Calculated properties

4H-SiC [P63mc], vanadium (V, which isn't a vacancy) on Si's site next to a vacancy of Si, 4H polytype, charge -2, spin 1/2, on the hexagonal site of Si and the quasi-cubic site of Si, about C1 symmetry, nucleus: Si with 4 C at 1.83 to 1.91 Å, 1.83 Å from the atom with the most spin, the higher in isotropic coupling's size of 2 such | DFT-HSE06 (remark: the ground state is unsure; the isotropic part lacks core polarization) | ²⁹Si Fermi contact term 30.7 MHz | axial component b of the ²⁹Si hyperfine tensor (A∥ = a + 2b) 1.07 MHz